Simulation summary

Compound, Case, Theory, Remark, Result
pristine TiN(100), "one impact of a neutral 5 eV Cl atom, incident along the normal, aimed at a point 0.1 Å from the highest Ti atom, on a line that passes 0.10 Å from Ti 0.2 Å below the top and 0.10 Å from N 2.2 Å below the top, slab at 0 K", r2SCAN+rVV10 on r2SCAN geometries, "not checked against measurements; one trajectory, not a mean", "lasting energy change (of the relaxed slab holding the Cl and whatever left it, at rest, over the untouched slab and the free projectile) -4.15 eV"
"F/Si(100)-(2×1) (two F per dimer, one on each atom)", "one impact of a neutral 25 eV Kr atom, incident along the normal, aimed at a point 0.1 Å from the highest Si atom, on a line that passes 0.59 Å from F 1.5 Å above the top and 0.10 Å from Si at the top, slab at 0 K", r2SCAN, "not checked against measurements; one trajectory, not a mean", "lasting energy change (of the relaxed slab and whatever left it, at rest, over the untouched slab and the free projectile) 6.60 eV"
adsorbate-free monoclinic HfO2(-111), "one impact of a neutral 50 eV Ne atom, incident along the normal, on a line that passes 0.80 Å from O 1.2 Å below the top and 1.59 Å from Hf 1.2 Å below the top, slab at 0 K", r2SCAN+rVV10 on r2SCAN geometries, "not checked against measurements; one trajectory, not a mean", "lasting energy change (of the relaxed slab holding the Ne and whatever left it, at rest, over the untouched slab and the free projectile) 3.67 eV"
"(2×1)-O phase on Mo(110), with half a monolayer of O in threefold hollow sites", "one impact of a neutral 35 eV Ar atom, incident along the normal, aimed at a point 0.1 Å from the highest Mo atom, on a line that passes 1.77 Å from O 1.1 Å above the top and 1.78 Å from O 1.1 Å above the top, slab at 0 K", RPBE on r2SCAN geometries, "not checked against measurements; one trajectory, not a mean", "lasting energy change (of the relaxed slab and whatever left it, at rest, over the untouched slab and the free projectile) 0.36 eV"
α-quartz SiO2(0001) with 9.7 geminal silanols per nm² and an OH-for-Cl exchange density of 9.7 nm⁻², "one impact of a neutral 50 eV Ar atom, incident along the normal, aimed at a point 0.1 Å from the highest Si atom, on a line that passes 1.31 Å from Cl 1.5 Å above the top and 0.10 Å from Si at the top, slab at 0 K", r2SCAN+rVV10 on r2SCAN geometries, "not checked against measurements; one trajectory, not a mean", "lasting energy change (of the relaxed slab and whatever left it, at rest, over the untouched slab and the free projectile) 9.55 eV"
reconstructed bare β-Si3N4(0001), "one impact of a neutral 25 eV O atom, incident along the normal, aimed at a point 0.1 Å from the highest Si atom, on a line that passes 0.10 Å from Si 0.6 Å below the top and 1.66 Å from N at the top, slab at 0 K", PBEsol on r2SCAN geometries, "not checked against measurements; one trajectory, not a mean", "lasting energy change (of the relaxed slab and whatever left it, at rest, over the untouched slab and the free projectile) 3.12 eV"
pristine MgO(100), "one impact of a neutral 50 eV Ar atom, incident along the normal, aimed at a point 0.1 Å from the middle of the widest gap between the top atoms, on a line that passes 1.40 Å from O at the top and 1.45 Å from Mg at the top, slab at 0 K", r2SCAN, "not checked against measurements; one trajectory, not a mean", "lasting energy change (of the relaxed slab holding the Ar and whatever left it, at rest, over the untouched slab and the free projectile) 7.33 eV"
bare (100) face of Si0.5Ge0.5 reconstructed into a p(2×2) pattern of tilted dimers, "one impact of a neutral 15 eV Ar atom, incident along the normal, aimed at a point 0.1 Å from the highest Si atom, on a line that passes 0.10 Å from Si 0.9 Å below the top and 1.97 Å from Ge 3.1 Å below the top, slab at 0 K", RPBE on r2SCAN geometries, "not checked against measurements; not converged with the k-mesh; one trajectory, not a mean", "lasting energy change (of the relaxed slab and whatever left it, at rest, over the untouched slab and the free projectile) 2.16 eV"
isolated h-BN monolayer, "one impact of a neutral 50 eV Ar atom, incident at 30° from the normal, on a line that passes 1.01 Å from N at the top and 0.24 Å from B at the top, slab at 0 K", r2SCAN, "not checked against measurements; one trajectory, not a mean", "lasting energy change (of the relaxed slab and whatever left it, at rest, over the untouched slab and the free projectile) 16.34 eV"
bare Al(100), "one impact of a neutral 25 eV Ar atom, incident along the normal, aimed at a point 0.1 Å from the highest Al atom, on a line that passes 0.10 Å from Al at the top and 1.90 Å from Al 2.1 Å below the top, slab at 0 K", r2SCAN, "not checked against measurements; one trajectory, not a mean", "lasting energy change (of the relaxed slab and whatever left it, at rest, over the untouched slab and the free projectile) 1.04 eV"
bare a-Al2O3 surface, "one impact of a neutral 25 eV Ar atom, incident along the normal, aimed at a point 0.1 Å from the middle of the widest gap between the top atoms, on a line that passes 0.60 Å from O 1.6 Å below the top and 1.78 Å from Al 1.7 Å below the top, slab at 0 K", r2SCAN, "not checked against measurements; one trajectory, not a mean; a learned potential made the glass; too near zero to tell its sign", "lasting energy change (of the relaxed slab and whatever left it, at rest, over the untouched slab and the free projectile) 0.39 eV"